Simulation summary

1. RhNiAl2 in P4/mmm, (110)-oriented surface, film 4.2 angstroms in thickness: LDA electronic DOS in a window of about ±0.2 eV centered on the Fermi energy 0.569 states/eV per atom
2. orthorhombic Ti3Sn, (001)-oriented surface, film 7.1 angstroms in thickness: PBE electronic DOS in a window of about ±0.2 eV centered on the Fermi energy 1.873 states/eV per atom
3. rock-salt ScS: r2SCAN+rVV10 electronic DOS in a window of about ±0.2 eV centered on the Fermi energy 0.517 states/eV per atom, average Fermi velocity 7.492 10⁵ m/s
4. Fe in Im-3m, (111) surface, 12.7 Å film: WC electronic DOS in a window of about ±0.2 eV centered on the Fermi energy 1.129 states/eV per atom, spin polarisation near the Fermi level 28.29 %, highest spin magnetic moment among all atomic sites 2.493 Bohr magnetons